Computed values

At the DFT (r2SCAN) level, SrAu3Sn3 [Pmmn] shows an energy of formation of -0.43 eV per atom.

According to DFT (r2SCAN), Pd8GaAl2 [No. 12] has a volume of 14.6 Å³ per atom.

According to r2SCAN+rVV10, RbAuS [Cmcm] has a field gradient Vzz (Rb) of -5.92 ×10²¹ V/m², a field gradient's asymmetry (Rb) of 0.88, a quadrupole coupling size (Rb) of 19.1 MHz, a highest NQR line (Rb) of 10.7 MHz, a field gradient Vzz (S) of -12.1 ×10²¹ V/m² and a field gradient's asymmetry (S) of 0.17.

According to DFT (r2SCAN), Ca2RuPtSn4 [Amm2] has a states at the Fermi level of 0.36 per eV per atom.